Calculated properties

| Compound | Symmetry | Theory | Remark | Volume [Å³/atom] |
|---|---|---|---|---|
| barium iron niobate (Ba2FeNbO6) | Fm-3m | r2SCAN | not the ground state | 13 |
| Al6 Co4 Ni1 Rh1 | Imm2 | HISS | doubtful | 12 |
| InSbSSe2 | P3m1 | rVV10 | - | 26 |
| Sc4 Y1 | I4/m | LDA | - | 24 |
| Ag2 Se3 Sn1 | Imm2 | r2SCAN | - | 28 |
| Ge2 Mg2 O8 Sn1 | C2/m | WC | - | 11 |
| Al5 Ni2 Ta1 Ti2 | P4/mbm | EAM (force field) | doubtful: it relaxed to a cell whose proportions differ from the given one's by over 8% | 16 |
| Hf1 Se3 Te1 Zr1 | C2/m | rVV10 | - | 28 |
| Hf3 Se4 Te2 | C2/m | rVV10 | - | 28 |
| Li1 Mg1 Na1 Se4 Zr1 | P2/m | TM | - | 21 |
| Mn2 S4 Ti1 | Cm | PBEsol | - | 14 |
| Mo3 Ru4 W1 | P-6m2 | PBEsol | - | 14 |
| Mo1 O4 Sm1 | I41/amd | PBEsol | - | 15 |
| Au3 Hg4 Mg2 | C2/m | PBEsol | - | 19 |
| S4 Se1 Zn5 | I-4m2 | PBEsol | - | 20 |
| Br4 Cl2 Cs1 Li1 Te1 | C2 | BLYP+D3(BJ) | - | 35 |